silicon diffusion along the [001]-tilt Σ13 (510) symmetric grain boundary in bcc W was studied in RPBE (remark: the same calculation in r2SCAN missed its lab check), where its substitutional Si energy relative to the most stable Si site there equals 0.53 eV, its relative energy of the substitutional Si–vacancy pair on W sites, referenced to the most stable Si state there equals 1.49 eV and its energy of the Si interstitial/interstitialcy relative to the lowest-energy Si configuration there equals 0.00 eV.